Calculations on the 193Ir nuclear gamma resonance (NGR) spectrum of Fe₄Rh₁₅Ir (space group No. 123) with r2SCAN yield an Ir isomer shift relative to Ir metal of 0.72 mm/s.
With r2SCAN, we obtain for the 193Ir nuclear gamma resonance (NGR) spectrum of VRhIrZn (space group No. 216) an Ir isomer shift relative to Ir metal of 0.39 mm/s and an electric quadrupole splitting at the iridium nucleus of 0.00 mm/s.
With r2SCAN, we obtain for the 193Ir nuclear gamma resonance (NGR) spectrum of SrNiIrO₆ (space group No. 149) an Ir isomer shift relative to Ir metal of 0.95 mm/s.
Calculations on the 193Ir nuclear gamma resonance (NGR) spectrum of Ac₂MgIrO₆ (space group No. 14) with r2SCAN yield an Ir isomer shift relative to Ir metal of -0.99 mm/s.
Calculations on the 193Ir nuclear gamma resonance (NGR) spectrum of CeTcIrSi₂ (space group No. 119) with r2SCAN yield an Ir isomer shift relative to Ir metal of 0.19 mm/s.
Calculations on the 193Ir Mössbauer spectrum of La2IrZn2 (space group C2/m) with r2SCAN yield an Ir isomer shift relative to Ir metal of 1.70 mm/s.
With r2SCAN, we obtain for the 193Ir nuclear gamma resonance (NGR) spectrum of V₅W₂Ir (space group No. 139) an Ir isomer shift relative to Ir metal of 1.84 mm/s.
Calculations on the 193Ir nuclear gamma resonance (NGR) spectrum of KIr(HF₂)F₄ (space group No. 1) with r2SCAN yield an Ir isomer shift relative to Ir metal of -1.79 mm/s.
Calculations on the 193Ir nuclear gamma resonance (NGR) spectrum of Ir₂Al₃ (space group No. 164) with r2SCAN yield an Ir isomer shift relative to Ir metal of 0.50 mm/s.
With r2SCAN, we obtain for the 193Ir nuclear gamma resonance (NGR) spectrum of W₂NiIr (space group No. 25) an Ir isomer shift relative to Ir metal of 1.28 mm/s.
With r2SCAN, we obtain for the 193Ir Mössbauer spectrum of Rh5IrPt6 (space group Immm) an Ir isomer shift relative to Ir metal of -0.23 mm/s.
With r2SCAN, we obtain for the 193Ir nuclear gamma resonance (NGR) spectrum of LiSrIrH₆ (space group No. 216) an Ir isomer shift relative to Ir metal of 0.48 mm/s and an electric quadrupole splitting at the iridium nucleus of 0.00 mm/s.
Calculations on the 193Ir nuclear gamma resonance (NGR) spectrum of Sr₂Rh₃IrSn₄ (space group No. 115) with r2SCAN yield an Ir isomer shift relative to Ir metal of -0.56 mm/s.
Calculations on the 193Ir nuclear gamma resonance (NGR) spectrum of NbFe₂Ir (space group No. 123) with r2SCAN yield an Ir isomer shift relative to Ir metal of 1.41 mm/s.
Calculations on the 193Ir nuclear gamma resonance (NGR) spectrum of Li₂Nb₂OsIrGa₂ (space group No. 115) with r2SCAN yield an Ir isomer shift relative to Ir metal of 1.16 mm/s.
Calculations on the 193Ir nuclear gamma resonance (NGR) spectrum of IrPd₅ (space group No. 65) with r2SCAN yield an Ir isomer shift relative to Ir metal of 0.00 mm/s.
Calculations on the 193Ir nuclear gamma resonance (NGR) spectrum of K₂IrF₆ (space group No. 164) with r2SCAN yield an Ir isomer shift relative to Ir metal of -1.57 mm/s.
With r2SCAN, we obtain for the 193Ir nuclear gamma resonance (NGR) spectrum of IrPt₂Cu (space group No. 166) an Ir isomer shift relative to Ir metal of -0.36 mm/s.
Calculations on the 193Ir nuclear gamma resonance (NGR) spectrum of Y₄RuIr (space group No. 14) with r2SCAN yield an Ir isomer shift relative to Ir metal of 3.09 mm/s.
Calculations on the 193Ir nuclear gamma resonance (NGR) spectrum of Ca₆IrAu₂ (space group No. 14) with r2SCAN yield an Ir isomer shift relative to Ir metal of 3.21 mm/s.
With r2SCAN, we obtain for the 193Ir nuclear gamma resonance (NGR) spectrum of CoIrGa₂ (space group No. 225) an Ir isomer shift relative to Ir metal of -0.23 mm/s.
Calculations on the 193Ir nuclear gamma resonance (NGR) spectrum of Ir₂Al₈Ge (space group No. 12) with r2SCAN yield an Ir isomer shift relative to Ir metal of 0.49 mm/s.
Calculations on the 193Ir nuclear gamma resonance (NGR) spectrum of Mn₂Co₂IrPtGa₂ (space group No. 115) with r2SCAN yield an Ir isomer shift relative to Ir metal of 0.12 mm/s.
Calculations on the 193Ir Mössbauer spectrum of CaIrN (space group P42/mmc) with r2SCAN yield an Ir isomer shift relative to Ir metal of 1.68 mm/s.